Simulation summary

| crystal | case | functional | remark | result |
|---|---|---|---|---|
| Cu(111): AlH3(N(CH3)3)* -> AlH2(N(CH3)3)* + H* | - | harmonic transition-state theory on RPBE//rev-vdW-DF2 | it probably has a faster way to split | log10 of the forward rate constant in s⁻¹ at 200 °C 12.2; log10 of the forward rate constant in s⁻¹ at 300 °C 12.4; log10 of the forward rate constant in s⁻¹ at 400 °C 12.5; log10 of the reverse rate constant in s⁻¹ at 300 °C, per site at unit coverages 11.2; log10 of the reactive sticking coefficient at 300 °C -0.4 |
| amorphous In-Ga-Zn-O (In:Ga:Zn = 2:1:1) | O atom (bonded to 2 In, 1 Ga and 1 Zn; 3.04 Å from the defect) at interstitial H (charge -1; as a hydroxyl; nearest metals In at 2.7 Å, In at 2.8 Å, In at 2.9 Å, Ga at 2.9 Å and Ga at 2.9 Å) | r²SCAN | not checked against measurements; a learned potential made the glass; metals trap two of the electrons, and in HSE06 such forms are almost never as stable as charge +1; includes a lasting rearrangement of the glass; without the cell's charged background, about 0.2 eV higher per unit of positive charge; with the core hole its sign may differ | initial-state O 1s binding energy relative to the average for oxygen in the defect-free film 0.00 eV; O 1s BE shift (initial state only, same atom, defective minus pristine) 0.03 eV |
| gaseous Nb(SiH3)Cl4 | name: tetrachloro(silyl)niobium | ωB97M-V//ωB97X-D3(BJ) | not checked against measurements | ionization energy without geometry relaxation 9.50 eV; adiabatic ionization energy (AIE) including structural rearrangement of the cation 7.38 eV; EA_v 2.46 eV; EA_ad 2.95 eV; anion vertical detachment energy 3.37 eV |
| gaseous Ru(allyl) | name: (allyl)ruthenium | binary-encounter-Bethe (BEB) theory on Hartree-Fock orbitals with an ωB97M-V threshold | not checked against measurements; Hartree-Fock's electronic state may differ from DFT's | electron collisional ionisation rate coefficient in a Maxwellian plasma with kT_e = 2 eV 1.1e-15 m³/s; electron collisional ionisation rate coefficient in a Maxwellian plasma with kT_e = 3 eV 6.2e-15 m³/s; electron collisional ionisation rate coefficient in a Maxwellian plasma with kT_e = 5 eV 3e-14 m³/s; electron collisional ionisation rate coefficient in a Maxwellian plasma with kT_e = 10 eV 1.2e-13 m³/s |
| Ru(0001) (clean surface) | tetrakis(dimethylamido)hafnium adsorbed on a full inhibitor layer of trimethylamine (bound by NMe3 → C3H8N* + ½ H2; 3.2 per nm²), 1.57 nm² cell | transition-state theory on r²SCAN+rVV10 | not checked against measurements; with estimated vibrations | kB T² d ln k_des/dT for molecular desorption at 250 °C 0.71 eV; log10 of the pre-exponential factor for molecular desorption in s⁻¹ at 250 °C 19.1; 150 °C rate constant for desorption as the intact molecule, as log10(k/s⁻¹) 10.7; 250 °C rate constant for desorption as the intact molecule, as log10(k/s⁻¹) 12.3 |
| gas-phase reaction PH2(SiMe3) → PH2 + SiMe3 | - | PBE0-D3(BJ) | - | P-Si bond distance to the departing ligand in the reactant complex 2.267 Å; total Wiberg-Mayer bond order to the dissociating ligand 0.95; relaxed force constant of the cleaved bond, before cleavage 181 N/m; Q_Bader(L), L = leaving ligand, reactant geometry 0.61 e; bond snapping energy (electronic, unrelaxed fragments) 318 kJ/mol |
| hexafluoroacetylacetone (enol) adsorbed on bare amorphous InGaZnO4 | coverage 0.86 per nm², reacted: split into C5HO2F6 (on In and Zn) and H (on O), 1 O-H bond opened | RPBE-D3//r²SCAN+rVV10 | not checked against measurements; one small patch, and a learned potential made the glass; other products may be lower | adsorption energy with surface reaction, referenced to the gas-phase molecule (exothermic negative) -1.85 eV |
| breaking of the Si–O bond in the SiO2 model compound Si(OH)2F-OSi(OH)3 by HF combined with ethanoic acid under aqueous conditions | 3 further explicit waters, etchant at 1 mol/L, its parts already together, associative path | ωB97M-V/SMD//B3LYP-D4 | this method missed its lab check; the change with temperature is unreliable | maximum Gibbs energy rise from the reactants or any minimum to a later transition state at 80 °C 47.1 kJ/mol; log10 k (Eyring, per bond, k in s⁻¹, 80 °C, 1 M preassociated etchant) 5.9 |